Computed values

compound  space group  case  method  result
MgP4  P21/c  -  WC  median of the optical transition energies 4.141 eV
Rb2Al2SeS3  P1  -  r²SCAN  median of the optical transition energies 7.572 eV; ΔE_mix vs. C2/c RbAlS2 and C2/c RbAlSe2 1.807 meV/atom
In2Ga3BAs6  Pm  -  SCAN+rVV10  median of the optical transition energies 3.823 eV
In3GaS6  P1  -  r²SCAN  median of the optical transition energies 6.098 eV
KAlSe2  C2/c  -  SCAN  median of the optical transition energies 6.833 eV
SeO2  Pmc21  -  evGW@r2SCAN  median of the optical transition energies 10.18 eV
LaScVAsO8  I-4m2  -  LDA  median of the optical transition energies 7.217 eV
Li4SrBi2  C2/m  -  EV93  median of the optical transition energies 2.934 eV
BeO  P42/mnm  Ge_Be center, 1 of 16 replaced  GGA-PBEsol  median of the optical transition energies 11.78 eV
LaYLu2O6  Pmn21  -  GGA-PBEsol  median of the optical transition energies 8.218 eV; ΔE_mix vs. Pnma LaLuO3 and Pnma YLuO3 3.744 meV/atom; m_h* (harmonic average over directions) 1.123 m_0
cristobalite SiO2  P41212  -  r²SCAN  median of the optical transition energies 14.33 eV
Cu2GeSe3  Cmc21  -  HSE  median of the optical transition energies 3.651 eV
Ag3TeSeS2F  Cm  -  M06-HF  median of the optical transition energies 11.80 eV
ordered Si0.75Ge0.25O2  P-4  -  RS-DDH  median of the optical transition energies 17.50 eV
Ag6AsPO8  R3  -  GGA-PBEsol  median of the optical transition energies 5.741 eV; ΔE_mix vs. R3c Ag3PO4 and R3c Ag3AsO4 2.247 meV/atom; m_h* (harmonic average over directions) 2.646 m_0
LiTiRhPb  F-43m  -  LAK  median of the optical transition energies 2.521 eV
BaCuAgO2  C2/c  -  GGA-PBEsol  median of the optical transition energies 4.727 eV; ΔE_mix vs. I41/amd BaCu2O2 and I41/amd BaAg2O2 -8.496 meV/atom; m_h* (harmonic average over directions) 0.757 m_0
La6AgAuO12  C2/m  -  HSE12  median of the optical transition energies 9.396 eV
SiSTe  P21/c  -  HSE06+D3(BJ)  median of the optical transition energies 6.221 eV
Mg3ZnCd2S4Se2  P1  -  SCAN0  median of the optical transition energies 8.281 eV
ZnIn2GeN4  Fmm2  -  GGA-PBEsol  median of the optical transition energies 5.264 eV
CuGaBr4  C2  -  r²SCAN  median of the optical transition energies 7.919 eV
ordered MgSn1.5Ge0.5O3  Cm  -  r²SCAN  median of the optical transition energies 5.426 eV
MgGa2GeN4  Amm2  -  mBJ  median of the optical transition energies 8.661 eV